First-principles data

Calculations on InGaNAs (P3m1, trigonal) with PW91 yield a density of states within about 0.2 eV of the Fermi energy of 0.123 states/eV per atom. With PBE, we obtain for CdHgZn2S4 (Cm, monoclinic) (-2% biaxial strain in the (100) plane) an electron effective mass m* of 0.12 m_e. With PBE, we obtain for ScInAl2N4 (I-4, tetragonal) an average volume per atom of 13 Å3/atom. With PBEsol, we obtain for NiCoSi4 (P4/mmm, tetragonal) a formation energy of -0.5 eV per atom. Calculations on AlBAs2 (P-6m2, hexagonal) with PBE+D3 yield a formation energy of 0.7 eV per atom. With revPBE, we obtain for Ni a K0 of 186 GPa. In the lab, it shows a bulk modulus of 176 GPa (fcc, polycrystal). Calculations on Li2FeNi3O8 (R-3m, rhombohedral) with LDA yield an a of 5.605 Å, a lattice parameter c of 13.63 Å, a density of 5.019 g/cc, a mean NN distance of 1.873 Å, a shortest O nearest-neighbour distance of 1.863 Å and a largest O–ligand distance in the first coordination shell of 1.904 Å. Calculations on SbNbBi2I2 (P-6m2, hexagonal) with PBE+D3(BJ) yield a density of 8.633 g/cc, a mean NN distance of 3.068 Å, an a of 3.621 Å, a lattice parameter c of 15.02 Å and an average nearest-neighbor distance at the 6-coordinate Nb site of 2.969 Å. Calculations on Ga4Te2SeS (P3m1, trigonal) (P3m1 order with 25% unlike pairs) with PBE+D3(BJ) yield an a of 3.893 Å, a lattice parameter c of 16.09 Å, a density of 5.074 g/cc and a mean NN distance of 2.496 Å. Calculations on TaP2VO10 (Amm2, orthorhombic) with PBEsol yield an electron effective mass m* of 2.29 m_e. Calculations on AgYS2 (R-3m, rhombohedral) (on the lattice of KYS2) with RPBE yield a hole effective mass (harmonic mean over directions) of 0.569 m_e. With PBE, we obtain for MgScAlO4 (R3m, rhombohedral) (+0.8% uniaxial strain along [11-20]) a computed minimum direct band gap of 4.215 eV. With PET-OMat-S (machine-learned potential), we obtain for NiAuSi4 (P4/mmm, tetragonal) (at 4.5 GPa) an average volume per atom of 15 Å3/atom. Calculations on BaSrZrSnO6 (I-4) with SevenNet-l3i5 (machine-learned potential) yield a formation energy of -2.7 eV per atom. With HSE06@PBE, we obtain for Ga5AlN2P4 (Cm) (-2% uniaxial strain along [010]) a computed minimum direct band gap of 0.969 eV. Calculations on SnPbZr2O6 (P4/mmm, tetragonal) with MACE-MPA-0 (machine-learned potential) (remark: without LO-TO splitting) yield a maximum zone-center phonon frequency (no LO-TO splitting) of 736 cm⁻¹.